Computed values

r2SCAN+rVV10 predicts that BaPbCaWO6 in I-4 (remark: doubtful: the cell and its end members may not have kept one structure) has a Ba2CaWO6–Pb2CaWO6 mixing energy (I4/m endmembers as reference) of 2.442 meV atom⁻¹.